Computed values

compound & symmetry & case & theory & remark & formation energy [eV per atom] \\
\hline
monoclinic Pb$_4$SSe$_2$Te & C2/m & - & DFT (PBEsol) & - & -0.48 \\
hexagonal lanthanum boride LaB$_8$ & P6/mmm & - & MACE-MPA-0 (machine-learned potential) & - & 0.44 \\
orthorhombic zirconium tantalum germanide ZrTa$_2$Ge$_6$ & C222 & - & MS-B86bl & doubtful: it includes the strain energy of another functional's geometry & -0.41 \\
Cs3Ag3As2 & R-3m & - & WC & - & -0.42 \\
Ta4VNi & Amm2 & - & PET-OMat-S (machine-learned potential) & - & -0.02 \\
orthorhombic hafnium zirconium indium nitride HfZrIn$_2$N$_4$ & Imma & - & BEEF-vdW & doubtful: it includes the strain energy of another functional's geometry & -0.58 \\
In$_{6}$Al$_{2}$Pd$_{2}$Ce & C2/m & - & DFT (PBEsol) & - & -0.35 \\
orthorhombic Hg$_3$SSe$_2$ & Cmc2$_1$ & - & DFT (r2SCAN) & - & -0.22 \\
Sr4Ni4Sn2Si5Ge & Cm & - & DFT (r2SCAN) & - & -0.50 \\
Ba2MnO3 & C2/c & - & hybrid DFT (HSE06) & not the ground state & -2.38 \\
monoclinic rubidium potassium lithium arsenide RbKLiAs & P2$_1$/m & - & DFT (r2SCAN) & - & -0.58 \\
Al5AsP3Sb & Cm & - & DFT (LDA) & doubtful: it includes the strain energy of another functional's geometry & -0.46 \\
orthorhombic beryllium zinc sulfide BeZn$_2$S$_3$ & Imm2 & - & hybrid DFT (HSE06) & - & -1.03 \\
rhombohedral Mo-Ni compound Mo$_6$Ni$_7$ & R$\bar{3}$m & - & DFT (LDA) & doubtful: it includes the strain energy of another functional's geometry & -0.06 \\
tetragonal magnesium palladium platinum boride Mg$_2$Pd$_4$Pt$_2$B & I4/mmm & - & LAK & doubtful: it includes the strain energy of another functional's geometry & -0.58 \\
orthorhombic zirconium tin selenide ZrSnSe$_4$ & Cmc2$_1$ & 2D slab, number of layers: 1 & MS-PBEl & doubtful: it includes the strain energy of another functional's geometry & -0.85 \\
tetragonal tantalum vanadium silicide TaVSi & P4/nmm & - & PET-OMat-S (machine-learned potential) & - & -0.59 \\
monoclinic cadmium mercury sulfide CdHg$_{11}$S$_{12}$ & Pm & - & WC & doubtful: it includes the strain energy of another functional's geometry & -0.33 \\
In6Ga2PNAs6 & P1 & - & AM05 & doubtful: it includes the strain energy of another functional's geometry & -0.17 \\
monoclinic barium calcium cobalt nitride BaCaCoN$_2$ & C2/m & - & DFT (PBEsol) & - & -0.62 \\
tetragonal silver bismuth telluride AgBi$_3$Te$_4$ & I4/mmm & - & MACE-MPA-0 (machine-learned potential) & - & -0.14 \\
TlAlPo2 & I4/mcm & - & PET-MAD-S 1.6 (machine-learned potential) & - & -0.37 \\
orthorhombic RbLiH$_2$Cl$_4$ & I222 & - & PBEsol+D3 & - & -1.50 \\
monoclinic Al$_4$B$_4$N$_7$P & Pm & - & PET-MAD-S 1.6 (machine-learned potential) & - & -0.90 \\
Hf3ZrS8 & R-3m & - & rev-vdW-DF2 & - & -1.72 \\
KPbP & P63mc & - & SevenNet-0 (machine-learned potential) & - & -0.24 \\
PbGeO4 & Pnc2 & - & DFT (r2SCAN) & - & -1.34 \\
orthorhombic zirconium zinc silicide Zr$_2$ZnSi & Amm2 & - & DFT (LDA) & doubtful: it includes the strain energy of another functional's geometry & -0.66 \\
MnCo3Al2 & P4/mmm & - & DFT (PBEsol) & - & -0.40 \\
tetragonal Zr-Rh-In compound ZrRh$_5$In$_4$ & P4/mmm & - & PET-OMAD-S (machine-learned potential) & - & -0.54 \\
hexagonal LuTeH & P$\bar{6}$m2 & - & SCAN+rVV10 & doubtful: it includes the strain energy of another functional's geometry & -1.15 \\
Mo3IrPtAl3 & P3 & - & hybrid DFT (HSE06) & - & -0.28 \\